DFT results

When L11 PtCu [R-3m] (+1% biaxial strain in the (0001) plane) is calculated with PBEsol, the calculated E_gap is 0.00 eV.

When caesium lithium molybdate [No. 8] is calculated with LDA (remark: doubtful: it includes the strain energy of another functional's geometry), the formation energy is -2.26 eV atom⁻¹.